Computed values

Crystal  Symmetry  experimental value  Method  Energy of formation [eV/atom]
LuThMn18Co20  I4/m  -  r2SCAN meta-GGA  -0.10
Ca3Pb4S7  C2/m  -  r2SCAN+rVV10  -1.43
V<sub>2</sub>O<sub>5</sub> (vanadium pentoxide)  P2<sub>1</sub>/m  V2O5 (Pmmn): formation enthalpy = -370.6 kcal/mol, or -2.296 eV/atom (298.15 K)  r2SCAN+rVV10  -2.46
Ni<sub>7</sub>FeN  Pmma  -  r2SCAN meta-GGA  0.00
Ga<sub>4</sub>ZnMn<sub>3</sub>  P4/mmm  -  r2SCAN meta-GGA  -0.16
GdRbO<sub>2</sub>  R-3m  -  r2SCAN+rVV10  -2.93
Na<sub>8</sub>Ba<sub>3</sub>SrMg<sub>4</sub>P<sub>8</sub>O<sub>32</sub>  P-1  -  r2SCAN meta-GGA  -2.81
Ag<sub>14</sub>Te  P4/nmm  -  r2SCAN+rVV10  0.01
CeMn2Hf2O8  C2/m  -  HSE06 hybrid DFT  -3.00
YNa<sub>10</sub>Sb<sub>9</sub>Te<sub>20</sub>  C2/c  -  r2SCAN+rVV10  -0.63
Ba3AlO3NH2  Cmce  -  r2SCAN+rVV10  -2.17
Al<sub>2</sub>InNb  I4/mmm  -  DFT (PBEsol)  -0.20
Sc4Cr5WO24  Cmm2  -  r2SCAN meta-GGA  -2.42
GaInPt<sub>2</sub>  P-6m2  -  r2SCAN meta-GGA  -0.63
Ca10As2S7  Cmc21  -  r2SCAN meta-GGA  -2.15
SnPbSeS  Cm  -  vdW-DF3-opt2  -0.52